First-principles data

K2Ni(SO4)2·6H2O in P21/c, (010) surface, ending in O over H by r²SCAN+U => outer atoms move out from slab middle (O) -0.09 Å
(101) triclinic Cs2PSe5 surface in P-1, Cs-terminated, with 3 Se beneath by r²SCAN+rVV10 => outer atoms move out from slab middle (Cs) -0.33 Å
KNa2P3O9 in P-1, (100) surface, ending in O over KO2 by r2SCAN => outer atoms move out from slab middle (O) -0.14 Å
(010) monoclinic Au2NiF8 surface in P21/c, F-terminated, with AuF2 (out of AuF3), F (out of AuF3) and Ni beneath by r²SCAN+U => outer atoms move out from slab middle (F) -0.04 Å
(11-22) trigonal RuCoSrO6 surface in P312, terminated by a half layer of O, with O, a half layer of O and SrCoRu beneath by r²SCAN+U => outer atoms move out from slab middle (O) 0.27 Å
(011) orthorhombic SnMnAgS4 surface in Imma, terminated by a half layer of Sn, with Ag beneath by r2SCAN => outer atoms move out from slab middle (Sn) 0.02 Å
LaCuMnSe3 in P21/m, (101) surface, ending in Se over Mn by r2SCAN => outer atoms move out from slab middle (Se) -0.03 Å
(111) tetragonal Zn3V surface in P4/mmm, Zn3V-terminated, with Zn3V beneath by r2SCAN => outer atoms move out from slab middle (Zn) 0.08 Å, outer atoms move out from slab middle (V) -0.08 Å
(001) triclinic AuCuF4 surface in P-1, Au-terminated, with F beneath by r2SCAN => outer atoms move out from slab middle (Au) -1.07 Å
(10-11) trigonal Zn2Cu2Ca3As4 surface in P-3m1, terminated by Ca (out of CaAs), with Cu, As (out of CaAs) and As beneath by r2SCAN => outer atoms move out from slab middle (Ca) -0.38 Å
(100) cubic SiAs4Se8 surface in F-43m, As2Se4-terminated, with Si beneath by r²SCAN+rVV10 => outer atoms move out from slab middle (As) -0.08 Å, outer atoms move out from slab middle (Se) 0.01 Å
(100) tetragonal Sc3C4 surface in P4/mnc, terminated by Sc (out of Sc3C3), with C (out of ScC3), 2 Sc, ScC2 (out of ScC3), 2 C, Sc2C3 (out of Sc3C3), Sc3C4 and Sc3C3 beneath by r2SCAN => outer atoms move out from slab middle (Sc) -0.21 Å